Calculated properties

Task: estimate the PBE+D3(BJ) result for LaAgPb₅ (P4/mmm) (+1.5% (001) biaxial strain).
Answer: density of states within about 0.2 eV of the Fermi level 0.449 states/eV per atom

Task: estimate the PET-MAD-S 1.6 (machine-learned potential) result for alpha-Al.
Answer: shear modulus (Hill average) 31.52 GPa, Young's modulus (Hill average) 83.97 GPa, Poisson's ratio (Hill average) 0.332, longitudinal speed of sound in a polycrystal 6.675 km/s, transverse speed of sound in a polycrystal 3.348 km/s and elastic Debye temperature 444.3 K
As measured, it has a shear modulus of 26.1 GPa (293 K), a Young's modulus of 70 GPa (fcc), a Poisson's ratio of 0.33 (fcc), a longitudinal speed of sound of 6420 m/s (298 K, rolled), a transverse speed of sound of 3133 m/s and a Debye temperature of 375 K.

Q: What does r2SCAN+rVV10 give for MgCo₂O₄ (Pmmn) ((100) plane strained biaxially by -3.6%, remaining dimensions unchanged)?
A: The energy relative to the unstrained cell is 36.29 meV/atom and the mean in-plane stress, positive in tension is -18.59 GPa.

Task: estimate the DFT-PBEsol result for TiSn₃S₈ (R3̄m) (+0.75% (0001) biaxial strain).
Answer: energy relative to the unstrained cell 0.578 meV/atom and mean in-plane stress, positive in tension 0.652 GPa

Task: estimate the DFT-PBE result for MgZn₃Te₄ (Cm).
Answer: volume 31 Å³/atom

Task: estimate the DFT-PBEsol result for KBa2Nb3O9 (P-3m1).
Answer: volume 13 Å³/atom

Task: estimate the DFT-r2SCAN result for GaAl₃As₃Sb (Ima2) (remark: doubtful: it includes the strain energy of another functional's geometry).
Answer: energy relative to the R3m order 3.302 meV/atom

Q: What does r2SCAN+D3(BJ) give for SrCaGe (Pnma) (constrained to the SrCaSn lattice)?
A: The theoretical band gap is 0.8 eV.

Q: What does AM05 give for Ag₂I₃ (R3̄c) (external pressure of 8 GPa)?
A: The volume is 26 Å³/atom.

Q: What does DFT-r2SCAN give for TaWRu₆ (P4/mmm)?
A: The density of states within about 0.2 eV of the Fermi level is 0.985 states/eV per atom.

Task: estimate the DFT-PBE result for YSc₂InN₄ (I4̄m2) (+1% (001) biaxial strain) (remark: doubtful).
Answer: mean electronic relative permittivity 10.47 and long-wavelength refractive index (mean over directions) 3.236

Q: What does DFT-PBE give for TaRuRhCo (Pmmm) (remark: without LO-TO splitting)?
A: The top optical phonon is 225 cm-1.

Task: estimate the DFT-PBE result for a sheet of VSnSe4 (remark: doubtful).
Answer: spin polarisation near the Fermi level 50.83 % and largest spin moment on one atom 0.852 μB

Q: What does DFT-r2SCAN give for TaWAs₂ (Pmm2) (-1.2% (100) biaxial strain)?
A: The density of states within about 0.2 eV of the Fermi level is 0.378 states/eV per atom, the mean Fermi velocity is 4.376 10⁵ m/s, the energy relative to the unstrained cell is 5.983 meV/atom and the mean in-plane stress, positive in tension is -4.913 GPa.

Q: What does rev-vdW-DF2 give for CaTiFe₄ (F4̄3m) (remark: doubtful)?
A: The density of states within about 0.2 eV of the Fermi level is 0.733 states/eV per atom, the spin polarisation near the Fermi level is 14.34 % and the largest spin moment on one atom is 1.649 μB.

Q: What does rev-vdW-DF2 give for V₂WMoTe₈ (Pmm2) (-1.5% (010) biaxial strain)?
A: The mean in-plane stress, positive in tension is -2.070 GPa.

Task: estimate the DFT-r2SCAN result for CdZn₃S₂Te₂ (Cmm2) (+0.5% [001] uniaxial strain).
Answer: mean electron mass 0.15 m_e

Task: estimate the PET-OMat-S+D3(BJ) (machine-learned potential) result for W₃MoSe₈ (P6̄m2).
Answer: volume 20 Å³/atom

Task: estimate the LAK result for Sr₂InTaO₆ (I4/m) (remark: doubtful: it includes the strain energy of another functional's geometry).
Answer: energy of formation -3.1 eV/atom

Q: What does DFT-PBEsol give for 8H-SiC (+1.5% (101̄0) biaxial strain)?
A: The mean electron mass is 0.38 m_e.
Experiment gives unstrained SiC (phase not stated) an electron mass of 0.6 m_e (mean value).

Q: What does DFT-PBE give for an ultrathin sheet of Sn₂PtSSe₅ (both in-plane lattice constants changed by +4.5%) (remark: doubtful)?
A: The ionization energy is 6.0 eV.

Task: estimate the DFT-r2SCAN result for SnGeSi₂O₈ (Pm) (+2.4% [001] uniaxial strain).
Answer: lattice constant a 4.306 Å, lattice constant b 2.850 Å, lattice constant c 9.075 Å, density 5.599 g/cm³, mean distance to the nearest neighbour 1.838 Å and shortest distance from Sn to its first shell of neighbours 1.989 Å

Task: estimate the PET-MAD-S 1.6 (machine-learned potential) result for BaTiTe₃ (P6₃/mmc) (+2% (0001) biaxial strain).
Answer: energy relative to the unstrained cell 5.662 meV/atom and mean in-plane stress, positive in tension 1.355 GPa

Q: What does MACE-MPA-0 (machine-learned potential) give for Fe₅Co₂ (Fmmm) (+2.4% (001) biaxial strain)?
A: The volume is 12 Å³/atom.